Computed values

| Compound | Case | Theory | Remark | Result |
|---|---|---|---|---|
| wurtzite gallium(III) nitride | vacant N site, charge 0, spin 1/2, about Cs symmetry, nucleus: N with 4 Ga at 1.94 to 1.95 Å, 1.95 Å from the atom with the most spin | HSE | - | a_iso(¹⁴N) 31.0 MHz; nitrogen-14 anisotropic hyperfine parameter (A∥ − a)/2 2.96 MHz; ¹⁴N quadrupole coupling constant e²qQ/h 0.16 MHz; η_EFG 0.89; net spin within the atom's Voronoi cell 0.068 electrons; net s-electron spin within the atom's projector augmented-wave sphere 0.010 electrons |
| a-In-Zn-O (cation ratio In:Zn = 1:1) | Zn atom (bonded to 4 O; 2.81 Å from the defect) at interstitial H (charge -1; as a hydroxyl; nearest metals Zn at 2.7 Å, In at 2.7 Å, In at 2.8 Å, Zn at 2.8 Å and In at 3.0 Å) | r²SCAN | such values missed their lab check; a learned potential made the glass; it may ionize in a larger cell; metals trap two of the electrons, and in HSE06 such forms are almost never as stable as charge +1; includes a lasting rearrangement of the glass | ⁶⁷Zn NMR quadrupolar coupling parameter C_Q 27.3 MHz; quadrupolar asymmetry 0.42 |
| wurtzite GaN with Mg on 16.7% of the cation sites and Si on 16.7% of the cation sites | (0001) film at +2% biaxial strain, one quasi-random Ga32Mg8Si8N48 cell | LDA | not checked against measurements | a 3.206 Å; c-axis lattice parameter 5.035 Å |
| amorphous phase of In-Ga-Zn-O with 4:2:3 cation stoichiometry | O atom (bonded to 2 In and 2 Zn; 3.48 Å from the defect) at an O vacancy holding one H (charge +1; as H on metal; the missing O was bonded to 3 In; nearest metals In at 2.0 Å, In at 2.5 Å, Zn at 2.8 Å, In at 2.9 Å and In at 3.3 Å) | HSE06 on r²SCAN geometries | such values missed their lab check; a learned potential made the glass | oxygen-17 quadrupolar coupling C_Q 2.24 MHz |